r²SCAN+rVV10 with HSE06 band edges gives a Mg_{Sb} center in orthorhombic S3Sb2 (4c site (0.35, 0.25, 0.97), most favorable growth conditions for this defect) (remark: further charges may be stable) an E_f(q = +1, EF = E_VBM) of 0.75 eV and an E_f(q = -1, EF = E_VBM) of 1.30 eV.

HSE gives Ba4FeO8Ta(041) surface in Cmmm (BaO-terminated, with half a plane of Fe and 2 O beneath, from the bulk band edges) an E_vac − E_CBM of 0.82 eV.

r²SCAN predicts that the (211) surface of La5Ru3Al2 in I213 (ending in 2 La over La) has an E_vac − EF of 2.67 eV.

r²SCAN predicts that Ge on Al's site next to a vacancy of Al in wurtzite AlN in P63mc has a lowest calculated energy vs. the NN pair (charge -2, separation 4.37 Å) of 0.47 eV.